Simulation summary

DFT (PBEsol) predicts that Au5MgAs (P4/mmm) (with the lattice vectors of MgPt5As) has a lowest optical phonon at the zone centre (negative if imaginary) of 71.05 cm⁻¹. DFT (PBEsol) gives IrPt4 (I4/m) a lowest optical phonon at the zone centre (negative if imaginary) of 105.4 cm⁻¹.